Calculations on the gas-phase dissociation Ti(C5Me5)(OMe)2⁺ → Ti(C5Me5)(OMe) + OCH3⁺ (rearranged) with ωB97M-V//ωB97X-D3(BJ) (remark: not checked against measurements) yield a dissociation energy at 0 K of 5.60 eV.
Calculations on $\mathrm{Bi_{Ti}}$ in anatase (TiO$_2$) (charge +1, atom: Ti with 6 O at 1.92 to 2.00 Å, 4.9 Å from the defect) with PBEsol ΔSCF on r2SCAN geometries (remark: such values missed their lab check, which had only other elements) yield a core-level Ti 2p binding-energy shift (relative to the perfect crystal) of 0.08 eV.
With ωB97M-V/SMD//B3LYP-D4 with no outer waters, we obtain for the aqueous [NbO(C$_5$H$_7$O$_2$)(OH)$_2$(H$_2$O)] complex (distorted octahedral, singlet, ligand bound by 2 carbonyl O; ligand, in any protonation state: acetylacetonate) a Wiberg bond order from Nb to the ligand's carbonyl O of 0.45, a Wiberg bond order from Nb to oxo of 1.84, a lowest Wiberg bond order from Nb to hydroxide of 0.81, a highest Wiberg bond order from Nb to hydroxide of 0.83 and a Wiberg bond order from Nb to water of 0.16.
With B2GP-PLYP-D3(BJ)//ωB97X-D3(BJ), we obtain for gaseous TaOBr2 (name: dibromooxotantalum) (remark: not checked against measurements) a vertical ionization energy of 8.79 eV, an adiabatic ionization energy of 8.36 eV, a vertical electron affinity of 1.84 eV, an adiabatic electron affinity of 1.92 eV and an anion vertical detachment energy of 1.98 eV.
Calculations on the W_Rh defect 1.8 Å below the Rh(100) surface with r2SCAN+rVV10 on rescaled rev-vdW-DF2 geometries (remark: the same calculation in rev-vdW-DF2 missed its lab check on pure metals) yield a substitution energy (W taken from solid W, Rh returned to solid Rh) of -1.39 eV and a segregation energy (from the like site 3.7 Å deep, negative if this site is favored) of -0.56 eV.
Calculations on Sb on Be's site in wurtzite BeO (P63mc) (charge +1, no free-carrier scattering, 1e20 defects/cm³) with PBEsol (partly with r2SCAN force constants) + T-matrix and Boltzmann transport (remark: the same calculation in r2SCAN missed its lab check on dopants that give free carriers; the defect's scattering is probably a little low) yield a mean phonon-defect scattering rate (3 THz) of 330 ns⁻¹, a mean phonon-defect scattering rate (4 THz) of 71 ns⁻¹, a mean phonon-defect scattering rate (6 THz) of 71 ns⁻¹, a mean phonon-defect scattering rate (8 THz) of 120 ns⁻¹, a mean phonon-defect scattering rate (12 THz) of 160 ns⁻¹ and a mean phonon-defect scattering rate (16 THz) of 190 ns⁻¹.
With r2SCAN+rVV10 with HSE06 band edges + a hydrogenic model with r2SCAN's band mass, we obtain for $\mathrm{I_{Te}}$ in t-Te (at the chemical-potential limit giving the lowest formation energy, Δμ(I) = -1.06 eV, Δμ(Te) = 0 eV (elemental references)) (remark: an unsure finite-size correction; not checked against measurements) a formation energy with Fermi level at valence band top (charge 0) of 1.70 eV.
With r2SCAN+rVV10, we obtain for α-cristobalite SiO$_2$(101) with 4.9 single silanols per nm², in which 3.7 OH per nm² have been replaced by F (simulation cell with a 1.63 nm² cross-section parallel to the surface) (remark: from a provisional projection) a mean ICOHP of the intact back bonds to O before the modification (surface Si bonded to 1 F of the added atoms) of -8.98 eV and a mean ICOHP of the intact back bonds to O after the modification (surface Si bonded to 1 F of the added atoms) of -9.11 eV.